Simulation summary

Within the study of doping limits (r2SCAN, against HSE06's band edges), dysprosium(III) selenide (Dy2Se3) (#62) is found to have an n-type Fermi-level limit below E_C of -1.219 eV and an E_F − E_V at the p-type doping limit of -0.15 eV.

Within r2SCAN+rVV10, the half-Heusler ScRhTe(210) surface is found to have an E_surf of 1.4 J/m2.

Within r2SCAN+rVV10, a (110) slab of osmium disilicide (OsSi2) (#64) is found to have an E_surf of 1.9 J/m2.

the V2B3(111) surface (#63) was studied in the study of adsorption in HSE06+D4 (starting from r2SCAN's structures), where its ΔE_H* (HSE06+D4) equals -1.004 eV.

Within r2SCAN+rVV10, TiP2S6 (#43) is found to have a density of 2.25 g/cm³, a formation energy with respect to competing phases of -34 meV/atom and a cohesive energy of 4.06 eV atom⁻¹.

the TmMoO4(010) surface (#15) was studied in r2SCAN, where its E_surf equals 0.9 J/m2.

Within HSE06, Na6Zn4O6(O2) (P-1) is found to have a calculated minimum direct band gap of 3.39 eV.

The (131) surface of TmCoGe2 (Cmcm) (no spin) was studied in r2SCAN, where its WF equals 4.3 eV.

Nb2AlB6 (#191) was studied in r2SCAN, where its compression modulus equals 265 GPa.

Within r2SCAN, the (112) surface of Lu5Pd2Bi (I4/mcm) is found to have a WF of 3.1 eV.

Within r2SCAN, the Fe2BeSi(102) surface (#139) is found to have an E_surf of 2.3 J/m2.

Li3Ni4SbO8 (#12) was studied in HSE06, where its calculated band gap equals 3.3 eV.

Within r2SCAN+rVV10, Pb31RuSe32 (Fmm2) is found to have a magnetization M of 0.0 μB/atom.

Within r2SCAN+rVV10, In2GeTe (#166) is found to have a calculated band gap of 0.0 eV.

La6MgSi2 (#189) was studied in r2SCAN, where its modulus of elasticity in shear equals 17 GPa and its elastic modulus equals 44 GPa.

Dy2FeC4 (Ibam) was studied in r2SCAN, where its atomic volume equals 13 A^3/atom.

Ca2(O2)F2 (#12) was studied in an estimate of Ce³⁺'s light (r2SCAN+U ΔSCF and a learned potential's force constants, scaled to measurement), where its predicted energy of the 5d–4f luminescence of Ce³⁺ equals 2.47 eV.

Cd2TiO4 (#227) was studied in the RPA on formation and cohesion (on r2SCAN's orbitals), where its RPA atomization energy per atom equals 4.41 eV atom⁻¹.

Ag16Ga9B7Se32 (#82) (without spin polarization) was studied in HSE06, where its calculated band gap equals 1.8 eV.

Within r2SCAN+rVV10, against HSE06's band edges, interstitial hydrogen in Sr4Bi2O (#107) is found to have a distance of the deepest charge transition level from the closer band edge of 0.37 eV, an energy of the defect's acceptor level (E_VBM = 0) of 0.37 eV and a formation energy of interstitial H⁺ with the Fermi level at the valence band maximum of 1.01 eV.

Within r2SCAN+U, at the ground state's structure, La2MgHfO6 (P21/c) is found to have an estimated depth of the Ce³⁺ 5d level below the conduction band edge of 0.24 eV.

Within r2SCAN+rVV10, In2BiSe (#141) is found to have a ΔH_f of -0.3 eV atom⁻¹.

Within r2SCAN, Sr2Rh4SnSb3 (#115) is found to have a ΔH_f of -0.8 eV atom⁻¹.

the Sc2PdAl8(112) surface (#123) was studied in r2SCAN, where its WF equals 4.3 eV.

GdBiTe3 (#160) was studied in HSE06+D3, where its calculated minimum direct band gap equals 1.18 eV, its density equals 7.66 g/cm³ and its formation energy with respect to competing phases equals 63 meV/atom.

ThHf2N4 (#62) was studied in HSE06, where its calculated band gap equals 1.1 eV.

TmZnAl (#194) was studied in r2SCAN, where its modulus of elasticity in shear equals 60 GPa and its elastic modulus equals 144 GPa.

Within r2SCAN, the Mo5Ge3(001) surface (#140) is found to have a WF of 4.3 eV.

DyCuGe (#186) was studied in r2SCAN, where its ΔH_f equals -0.8 eV atom⁻¹.

the La8ZrTi7Sb8O48(11-20) surface (#149) was studied in r2SCAN, where its E_surf equals 1.5 J/m2.

HoMoC2 (Pnma) was studied in r2SCAN (remark: 4f moments left out), where its magnetization M equals 0.0 μB/atom.

CaTi2SnO6 (#26) was studied in r2SCAN, where its density equals 4.87 g/cm³, its formation energy with respect to competing phases equals 72 meV/atom and its cohesive energy equals 6.11 eV atom⁻¹.